| formula | case | theory | remark | result |
|---|---|---|---|---|
| a-In-Ga-O (cation ratio In:Ga = 1:5) | Ga atom (bonded to 4 O at 1.82 to 1.84 Å), pristine, quenched model 2 | r²SCAN | such values missed their lab check; a learned potential made the glass | ⁷¹Ga quadrupole coupling C_Q (eQV_zz/h) 12.5 MHz; quadrupolar asymmetry 0.58 |
| TiN(111), with a full layer of O in the places of the next N, and H on one O in three, carrying the product of O-H* + MoO2Cl2 → O-MoO2Cl* + HCl | reaction MoO2Cl* + H2 → MoHOCl(OH)*, 0.93 nm² of surface per supercell | RPBE//r2SCAN+rVV10 | not checked against measurements; a structure isn't fully relaxed; the reference surface relaxed to a lower form; the surface rearranged as it relaxed | TS energy relative to separated reactants 1.25 eV; reaction energy from the separated reactants to the adsorbed products 0.22 eV |
| the gas-phase dissociative electron attachment e⁻ + Rh(EtCp)(cod) → Rh(EtCp)⁻ + cod | cod: 1,5-cyclooctadiene | ωB97M-V//ωB97X-D3(BJ) | not checked against measurements | thermochemical threshold Eth(0 K) 2.95 eV |
| neutral Mo atom interacting with a neutral I atom in vacuum | lowest potential curve found, separated-atom asymptote set to zero | scalar-relativistic LDA | not checked against measurements | interatomic potential at 1.4 Å 52.01 eV; interatomic potential at 1.5 Å 33.67 eV; interatomic potential at 1.6 Å 21.39 eV; interatomic potential at 1.8 Å 7.289 eV; interatomic potential at 2 Å 0.625 eV; interatomic potential at 2.2 Å -2.272 eV |